{"compound": "reaction Mo((CH3)3CN)2(CH3NCH2)(N(CH3)2)* → Mo((CH3)3CN)2(N(CH3)2)* + CH3NCH2* on Mo(321)", "method": "optB88-vdW//rev-vdW-DF2", "remark": "the same calculation in rev-vdW-DF2 missed its lab check", "energy barrier for the surface reaction from the adsorbed initial state [eV]": 0.49}